First-principles data

TiFe₁₁Ni₁₂O₃₂ (R32, No. 155)
functional: r2SCAN+U
computed Eg^dir: 0.17 eV

MnO(SO4)·H2O (C2)
functional: r2SCAN
maximum local moment m_max: 2.09 Bohr magnetons
net magnetization: 0.00 T
FM stabilisation energy against the most favourable competing order: -89 meV per magnetic atom

FeTlF₄ (P2₁/c, No. 14)
functional: PBE
maximum local moment m_max: 3.80 Bohr magnetons
net magnetization: 0.00 T
FM stabilisation energy against the most favourable competing order: -165 meV per magnetic atom

Ti₂PbBaO₆ (Pmm2, No. 25)
functional: r2SCAN
shear modulus μ: 60 GPa
Young's modulus: 147 GPa

Ba4O3I2 (Ibam)
functional: HSE06
computed Eg^dir: 4.11 eV

Al₂Zn₂La (110) surface (I4/mmm, No. 139)
functional: r2SCAN
specific surface energy: 1.3 J/m^2

AlVSi2O8 (C2)
functional: r2SCAN+U
volumetric mass density: 2.09 g/cm³
energy relative to the most stable decomposition products: 98 meV/atom

Bi2AuS3Cl (Cm)
functional: HSE06
computed Eg^dir: 1.99 eV